[rev-vdW-DF2//r2SCAN+rVV10] clean W(110) surface, reaction [S]* + SiH(NMe2)3 → NMe2* + [S]SiH(NMe2)2* (SiH(NMe2)3 = tris(dimethylamino)silane) at a full inhibitor layer of butanethiol (bound by BuSH → C4H9* + S* + ½ H2; 2.7 per nm²), 1.48 nm² periodic slab model (remark: not checked against measurements; an unconfirmed saddle): transition-state energy (relative to the separated reactants) = 2.18 eV, activation barrier (from the adsorbed state) = 2.99 eV
[r2SCAN+rVV10] clean Ru(0001) surface, reaction Hf(OiPr)4 → C12H27HfO4* + H* (by C-H scission; Hf(OiPr)4 = tetraisopropoxohafnium) at a full inhibitor layer of aniline (bound by aniline → C6H6N* + ½ H2; 1.9 per nm²), less one molecule per cell,, 1.57 nm² periodic slab model (remark: not checked against measurements): transition-state energy (relative to the separated reactants) = -1.88 eV, activation barrier (from the adsorbed state) = 0.91 eV, shift of the transition-state energy by the inhibitor (inhibited less uninhibited surface, each at its best site) = 0.92 eV, reaction energy (from the separated reactants to the adsorbed products) = -2.59 eV